Calculations on Co$_{2}$PdPt$_{5}$ (#139) (+2.4% uniaxial strain along [001], other dimensions held) with MS0 yield a density of states within about 0.2 eV of the Fermi level of 1.494 states/eV per atom, a spin polarisation near the Fermi level of -55.74 % and a largest spin moment on one atom of 2.291 μB.